Computed values

compound	system	theory	remark	result
α-quartz SiO2(10-10) with 7.6 vicinal silanols per nm²	etch step (*O)3SiF + HF(g) + H2O(g) → (*O)2SiF2 + *OH + H2O(g) (HF breaking the Si-O back bond, with H2O as the proton's relay), 1.31 nm² surface cell	r2SCAN+rVV10	the reference surface relaxed to a lower form	ΔE_ZPE for the barrier measured from the adsorbed state -0.04 eV; difference in zero-point vibrational energy between the transition state and the separated reactants 0.16 eV; zero-point-energy correction to the reactant co-adsorption energy before reaction 0.20 eV; zero-point correction to ΔE_r, non-interacting reactants to non-interacting products 0.10 eV
clean Si(001)-2×1	reaction SiH3Cl(g) → SiH2Cl* + H* (dissociative adsorption) at the two atoms of one dimer (bare Ge and bare Ge), 2.36 nm² cell	r2SCAN+rVV10	-	ZPE(TS) − ZPE(adsorbed state) -0.05 eV; change in the transition-state energy on including ZPE, versus separated reactants -0.02 eV; ΔE_ZPE of adsorption, prior to reaction 0.02 eV; change in the product's energy relative to the separated reactants on including ZPE 0.02 eV
otherwise H-covered Si(001)-2×1	reaction GeH3CH3(g) → GeH2CH3* + H* (dissociative adsorption) at the two atoms of one dimer (bare Si and bare Si), 2.36 nm² cell	r2SCAN+rVV10	-	ZPE(TS) − ZPE(adsorbed state) -0.02 eV; change in the transition-state energy on including ZPE, versus separated reactants 0.00 eV; ΔE_ZPE of adsorption, prior to reaction 0.02 eV; change in the product's energy relative to the separated reactants on including ZPE 0.05 eV